Computed values

| compound | case | method | minimum adsorbate–surface N–Rh distance [angstrom] | longest N–H bond in the adsorbed species [angstrom] |
|---|---|---|---|---|
| NH$_3$(ad) on a Rh(111) slab preloaded with 1.9 acac ligands per nm² | 1.57 nm² cell, acac: acetylacetonate | rev-vdW-DF2 | 2.13 | 1.04 |